Task: estimate the DFT-r2SCAN result for Ta4W2Mo3 (P-3m1).
Answer: shear modulus 91 GPa and Young's modulus 245 GPa

Task: estimate the DFT-r2SCAN result for YPdSi (Pmmn).
Answer: shear modulus 58 GPa and Young's modulus 150 GPa